| compound | case | method | remark | result |
|---|---|---|---|---|
| Br in place of one Si atom 0.6 Å below the Si-terminated hexagonal MoSi2(10-11) surface | off-site relaxation of Br | r2SCAN+rVV10 on rescaled rev-vdW-DF2 geometries | the same calculation in rev-vdW-DF2 missed its lab check on pure metals | ΔE for host + HBr(g) → host with Br replacing one Si + ½ H2(g) + Si(s) -0.50 eV; segregation energy ΔE_seg referenced to a like site 4.5 Å beneath the surface (negative values favour this site) -5.07 eV |
| single C-for-Ni substitution 0.3 Å under the mixed Ni–Si termination of NiSi(111) | carbon atom shifts off its nominal site on relaxing, crystal axes b < a < c | RPBE on rescaled rev-vdW-DF2 geometries | the same calculation in rev-vdW-DF2 missed its lab check on pure metals | energy of substituting carbon from gaseous CH4 less 2 H2 for nickel, with the removed atom going to ferromagnetic solid nickel 3.54 eV; segregation energy ΔE_seg referenced to a like site 4.0 Å beneath the surface (negative values favour this site) -0.83 eV |